Simulation summary

We ran r²SCAN+rVV10 on a Si dangling bond (backed by three Si, a centre of the Pb family) near the interface of SiO<sub>2</sub> on a Si(001) substrate (0.9 Å into the Si from interface 1, total charge 0, reaction: Si-F + H2O → Si-OH + HF) (remark: one path at one site in one model; the products have a lower arrangement; not checked against measurements) and found that its final-state energy E<sub>FS</sub> measured from the neutral passivated site and gas-phase H<sub>2</sub>O at infinite separation is 0.05 eV.